the aqueous cleavage of the Si-O bond of SiF3-OSi(CH3)3 (a cluster model of a silylated oxide or low-k film) by HF2⁻, 3 further explicit waters, etchant at 1 mol/L, associative path / ωB97M-V/SMD//B3LYP-D4 (remark: this method missed its lab check; rough, as its top isn't a saddle) / electronic part (gas phase) of the Gibbs activation barrier at 25 °C -44.0 kJ/mol / continuum solvation correction ΔΔG_solv to the free-energy barrier at 25 °C 13.0 kJ/mol / ΔZPVE term in ΔG‡ (25 °C) 6.8 kJ/mol / thermal enthalpy term ΔH‡_therm of the Gibbs energy of activation at 25 °C 2.2 kJ/mol / entropic component of the activation free energy (−TΔS, 25 °C) 52.2 kJ/mol
gaseous Nb(OEt), name: ethoxoniobium / ωB97M-V//ωB97X-D3(BJ) / 2S+1 (ground state) 5
α-cristobalite SiO2(101) surface with 4.9 NH2/nm², band of the C-H stretch of CH3 bonded to N (the lower in wavenumber of 2 such; one mode per cell) at the reacting site after the step N-H* + Hf(NEtMe)4 → N-Hf(NEtMe)3* + HNEtMe, 1.6 nm² supercell / rev-vdW-DF2 (remark: one of several forms of this termination; the product may have lower forms) / mean internuclear distance r of the bonds taking part in the stretch 1.113 angstrom
initially bare amorphous InGaZnO4 slab with 6.0 O/nm² removed and 2 F added in place of each, reaction O(surface) + 2 HF(g) → 2 F(surface) + H2O(g), surface unit cell of 1.16 nm² / RPA@PBEsol//r2SCAN+rVV10 (remark: not checked against measurements; one patch of a glass that a learned potential made) / average reaction energy from zero to this coverage -1.62 eV
wurtzite Al0.75Sc0.25N with Ga on 25% of the cation sites, stress-free, one quasi-random Al24Sc12Ga12N48 cell, lowest unconstrained path found for polarization reversal in 48 formula units / PBEsol (remark: not checked against measurements) / polarization switching barrier 78.8 meV per formula unit
monoclinic Ga2O3, Sb_Ga, charge +2, on the Ga site with 6 O at 1.94 to 2.07 Å, atom: O with 3 Ga at 1.93 to 2.19 Å and 1 Sb at 2.02 Å, 2.0 Å from the defect / PBEsol ΔSCF on r2SCAN geometries (remark: such values missed their lab check) / O 1s core-level shift relative to the same site in the perfect crystal 1.30 eV / ΔEB(O 1s) relative to the perfect-crystal O site average 1.41 eV
the gas-phase ion-pair formation e⁻ + In(NCO) → In⁺ + NCO⁻ + e⁻ / ωB97M-V//ωB97X-D3(BJ) (remark: not checked against measurements) / thermochemical reaction threshold ΔE(0 K) 6.41 eV
inward hopping of H atoms at the NiSi(111) surface with Ni/Si termination, axes b < a < c, the most weakly bound atom of an adsorbed layer of 10.4 H atoms/nm² (8 per cell), with the others left on the surface, from its most stable site on the surface to that up to 2.15 Å deep, no tunneling / r2SCAN+rVV10 + harmonic transition-state theory on rescaled rev-vdW-DF2 geometries and vibrations (remark: not checked against measurements; metastable, as a structure with two adatoms bonded lies lower) / log₁₀[k(200 °C)/s⁻¹] 7.0 / log₁₀[k(300 °C)/s⁻¹] 8.0 / log₁₀[k(400 °C)/s⁻¹] 8.8
Ti(CH3NCH2) adsorbed on Si/Ti-terminated C54-TiSi2(131) (axes a < b < c) / rev-vdW-DF2 / max. C-N bond length (adsorbate) 1.48 angstrom
reaction Co(Cp)* + H* → Co* + CpH* on Al/Co-terminated CoAl(110) / optB88-vdW//rev-vdW-DF2 (remark: this method puts whole depositions too far uphill; the program warned about an electronic state) / reaction energy relative to isolated adsorbed species, without coadsorbate interactions 0.90 eV
Mo(110), with half a layer of O in threefold hollows (2×1), O atom (bonded to C, and to 2 Mo of the surface) of intact adsorbed acetic acid, coverage 0.89 per nm² / r2SCAN+rVV10 / bonded O–C distance 1.26 angstrom / minimum adsorbate–substrate bond length d(O–Mo) 2.18 angstrom / longest O–Mo bond length to the surface 2.31 angstrom / z coordinate relative to the highest non-hydrogen atom of the slab without adsorbate 0.7 angstrom
the reaction Al(Me-amd)(CH3)2* → Al(CH3)2* + Me-amd* on Al/Sc-terminated Al3Sc(111), Me-amd: N,N'-dimethylacetamidinate / rev-vdW-DF2 (remark: this method missed its lab check) / activation energy from the adsorbed reactant 0.39 eV / transition-state level on the energy profile, with the gas-phase reactant as zero -0.93 eV
perovskite BaTiO3, (110) film at -2% biaxial strain, space group Amm2, pseudocubic axes a ≤ b, single domain at 0 K and fixed strain / r2SCAN+rVV10 with PBEsol's Born charges and ε∞ (remark: this method missed its lab check; the cell is polar, so this may be a frozen ferroelectric's response) / effective dielectric constant perpendicular to the film plane over a ±1 MV/cm field range 34.8 / out-of-plane polarization change ΔP⊥ under a field of 1 MV/cm applied in the stiffer sense 2.80 μC cm⁻² / energy density ∫E dP on charging to 1 MV/cm in the stiffer of the two out-of-plane directions 1.36 J/cm³
the reaction HfI3* → HfI2* + I* on Si-terminated HfSi(210) (axes b < c < a) / optB88-vdW//rev-vdW-DF2 (remark: this method puts whole depositions too far uphill) / reaction energy relative to isolated adsorbed species, without coadsorbate interactions 0.53 eV
wz-GaN alloyed with As at an anion fraction of 8.33%, stress-free Ga48N44As4 supercell, lowest-barrier unconstrained polarization reversal pathway found in 48 f.u. / HSE06 on r2SCAN+rVV10 geometries (remark: not checked against measurements) / polarization switching barrier 109.6 meV per formula unit
gaseous HCNH, name: iminomethyl radical / ωB97X-D3(BJ) / harmonic vibrational wavenumber (mode 1 of 6, in increasing order) 903 1/cm / harmonic vibrational wavenumber (mode 2 of 6, in increasing order) 975 1/cm / harmonic vibrational wavenumber (mode 3 of 6, in increasing order) 1189 1/cm / harmonic vibrational wavenumber (mode 4 of 6, in increasing order) 1837 1/cm / harmonic vibrational wavenumber (mode 5 of 6, in increasing order) 3052 1/cm / harmonic vibrational wavenumber (mode 6 of 6, in increasing order) 3479 1/cm
clean 2×1-reconstructed Si(001) surface, gain peak (mostly the Si-H stretch of SiH bonded to three Si) in the infrared difference spectrum (after less before, reacting groups only, field normal to the surface, 20 cm-1 line width) of the step SiH3CH3(g) → SiH2CH3* + H* (at neighbouring atoms of two dimers in one row (bare Si and bare Ge)), 2.4 nm² supercell / r2SCAN+rVV10 (remark: not checked against measurements; this method's intensities are noisy on Si and Ge, and weak ones by twofold or more; the product may have lower forms) / increase in IIR per cell, reported as one line of the same peak amplitude 15 km/mol
H at an interstitial site in amorphous In-Ga oxide (In:Ga = 1:2 at. ratio), mean over samples / DD-PBE0 (remark: a learned potential made the glass; the activation energy is too high, to judge by measurements) / activation energy for long-range migration out of the deepest trap site, charge +1 1.43 eV
gaseous [MoBr4]2 / PBE0-D3(BJ) (remark: a ground state's spin is unsure) / energy of the broken-symmetry singlet relative to the quintet 2.0 kJ/mol
gaseous BO(OH), name: hydroxooxoboron / ωB97X-D3(BJ) / harmonic vibrational wavenumber (mode 1 of 6, in increasing order) 464 1/cm / harmonic vibrational wavenumber (mode 2 of 6, in increasing order) 523 1/cm / harmonic vibrational wavenumber (mode 3 of 6, in increasing order) 942 1/cm / harmonic vibrational wavenumber (mode 4 of 6, in increasing order) 1034 1/cm / harmonic vibrational wavenumber (mode 5 of 6, in increasing order) 2106 1/cm / harmonic vibrational wavenumber (mode 6 of 6, in increasing order) 3902 1/cm
V_O near the a-HfO2/a-In3GaZn2O8 interface, 2.9 Å into the amorphous In3GaZn2O8 from interface 1, total charge 0, reaction: the O vacancy + H2 → 2 H on its cations / RPBE (remark: one path at one site in one model; not checked against measurements) / reverse reaction barrier 1.00 eV
Y5Ge3C (space group P63/mcm), r2SCAN structure / PBEsol + Boltzmann transport with a constant relaxation time (remark: the same calculation in r2SCAN missed its lab check on Hall coefficients for a constant mean free path; so anisotropic that a polycrystal's value can lie far from the mean) / low-field Hall coefficient R0 for H ∥ a at T = 295 K 10.3 ×10⁻¹⁰ m³/C / ordinary weak-field Hall coefficient at 295 K with the field along the c axis (negative for electron-like carriers) -6.74 ×10⁻¹⁰ m³/C / direction-averaged ordinary low-field Hall coefficient RH at 295 K (negative for electrons) 4.60 ×10⁻¹⁰ m³/C
W(Co) Σ3 (111)/[1-10] symmetric tilt grain boundary, bcc W host with Co at the boundary, 0.70 nm² per solute atom / r²SCAN (remark: this method missed its lab check) / min E_seg vs. substitutional solute in bulk W (E_seg < 0: segregation favored) -1.55 eV
elementary step Ti(CH3)Cl* → Ti(CH3)* + Cl* at the N/Ti-terminated (100) surface of TiN / harmonic transition-state theory on RPBE//rev-vdW-DF2 / 200 °C forward rate constant, log10(k/s⁻¹) -3.4 / 300 °C forward rate constant, log10(k/s⁻¹) -0.6 / 400 °C forward rate constant, log10(k/s⁻¹) 1.3 / log10 of the reverse rate coefficient in s⁻¹ per surface site at 300 °C, for unit coverages of the reacting species 11.7